Calculated properties

Cd2FeGeO4 in P1 by r2SCAN+U => √⟨u_a²⟩ of Cd at 298 K 0.109 Å, b-axis RMS displacement of Cd at 298 K 0.098 Å, root-mean-square displacement of cadmium along the c axis at 298 K 0.114 Å, √⟨u_a²⟩ of Fe at 298 K 0.096 Å, b-axis RMS displacement of Fe at 298 K 0.091 Å, root-mean-square displacement of iron along the c axis at 298 K 0.099 Å
Cu2ZnSnSe2S2 in Fmm2 by r2SCAN => √⟨u_a²⟩ of Cu at 298 K 0.134 Å, b-axis RMS displacement of Cu at 298 K 0.122 Å, root-mean-square displacement of copper along the c axis at 298 K 0.132 Å, √⟨u_a²⟩ of Zn at 298 K 0.111 Å, b-axis RMS displacement of Zn at 298 K 0.112 Å, root-mean-square displacement of zinc along the c axis at 298 K 0.112 Å
AgAlGeSe4 in I-4 by r2SCAN+rVV10 => root-mean-square displacement of selenium along the c axis at 298 K 0.124 Å, rms vibrational amplitude of selenium in a direction perpendicular to c at 298 K 0.112 Å
Ba3In2As4 in C2/m by r2SCAN+rVV10 => root-mean-square displacement of indium along the c axis at 298 K 0.105 Å
MgW2O6 in Pmn21 by r2SCAN+U => √⟨u_a²⟩ of Mg at 298 K 0.086 Å, b-axis RMS displacement of Mg at 298 K 0.081 Å, root-mean-square displacement of magnesium along the c axis at 298 K 0.080 Å, √⟨u_a²⟩ of W at 298 K 0.053 Å, b-axis RMS displacement of W at 298 K 0.052 Å, root-mean-square displacement of tungsten along the c axis at 298 K 0.055 Å
CuMnInSe3 in Cm by r2SCAN+rVV10 => √⟨u_a²⟩ of Cu at 298 K 0.145 Å, b-axis RMS displacement of Cu at 298 K 0.140 Å, root-mean-square displacement of copper along the c axis at 298 K 0.152 Å, √⟨u_a²⟩ of Mn at 298 K 0.127 Å, b-axis RMS displacement of Mn at 298 K 0.135 Å, root-mean-square displacement of manganese along the c axis at 298 K 0.125 Å
Na2S4O6·2H2O in C2 by r2SCAN => √⟨u_a²⟩ of Na at 298 K 0.167 Å, b-axis RMS displacement of Na at 298 K 0.126 Å, root-mean-square displacement of sodium along the c axis at 298 K 0.150 Å, √⟨u_a²⟩ of H at 298 K 0.284 Å, b-axis RMS displacement of H at 298 K 0.218 Å, root-mean-square displacement of hydrogen along the c axis at 298 K 0.310 Å
ordered ZnSnSb1.5As0.5 in C2 by r2SCAN+rVV10 => √⟨u_a²⟩ of Sb at 298 K 0.106 Å, b-axis RMS displacement of Sb at 298 K 0.106 Å, root-mean-square displacement of antimony along the c axis at 298 K 0.105 Å, √⟨u_a²⟩ of As at 298 K 0.103 Å, b-axis RMS displacement of As at 298 K 0.104 Å, root-mean-square displacement of arsenic along the c axis at 298 K 0.104 Å
ordered ZnTe0.5Se0.5 in Cm by r2SCAN+rVV10 => √⟨u_a²⟩ of Zn at 298 K 0.117 Å, b-axis RMS displacement of Zn at 298 K 0.120 Å, root-mean-square displacement of zinc along the c axis at 298 K 0.119 Å, √⟨u_a²⟩ of Te at 298 K 0.102 Å, b-axis RMS displacement of Te at 298 K 0.105 Å, root-mean-square displacement of tellurium along the c axis at 298 K 0.102 Å
SrAl2As2O7 in R32 by r2SCAN => root-mean-square displacement of strontium along the c axis at 298 K 0.096 Å, rms vibrational amplitude of strontium in a direction perpendicular to c at 298 K 0.102 Å, root-mean-square displacement of aluminum along the c axis at 298 K 0.095 Å, rms vibrational amplitude of aluminum in a direction perpendicular to c at 298 K 0.083 Å, root-mean-square displacement of arsenic along the c axis at 298 K 0.092 Å, rms vibrational amplitude of arsenic in a direction perpendicular to c at 298 K 0.089 Å
Mn(OH)Cl in Pnma by r2SCAN+U+rVV10 => √⟨u_a²⟩ of Mn at 298 K 0.104 Å, b-axis RMS displacement of Mn at 298 K 0.101 Å, root-mean-square displacement of manganese along the c axis at 298 K 0.166 Å, √⟨u_a²⟩ of O at 298 K 0.121 Å, b-axis RMS displacement of O at 298 K 0.111 Å, root-mean-square displacement of oxygen along the c axis at 298 K 0.122 Å
GeMoO4 in I41md by r2SCAN+U => root-mean-square displacement of germanium along the c axis at 298 K 0.048 Å, rms vibrational amplitude of germanium in a direction perpendicular to c at 298 K 0.058 Å, root-mean-square displacement of molybdenum along the c axis at 298 K 0.046 Å, rms vibrational amplitude of molybdenum in a direction perpendicular to c at 298 K 0.054 Å, root-mean-square displacement of oxygen along the c axis at 298 K 0.061 Å, rms vibrational amplitude of oxygen in a direction perpendicular to c at 298 K 0.071 Å
AgCu2MnSe4 in I-42m by r2SCAN => root-mean-square displacement of selenium along the c axis at 298 K 0.151 Å, rms vibrational amplitude of selenium in a direction perpendicular to c at 298 K 0.143 Å